Simulation summary

Formula & Space group & System & Theory & Bader charge of Os (at the transition state) [e] & Magnetic moment of Os (at the transition state) [μB] & Relaxation volume (at the transition state) [Å³] & Shortest Os-C distance (at the transition state) [Å] & Shortest Os-W distance (at the transition state) [Å] \\
\hline
hexagonal tungsten carbide & P-6m2 & interstitial Os (Os$_\text{i}$) diffusion & r²SCAN & -0.43 & 0 & 20.2 & 2.01 & 2.30 \\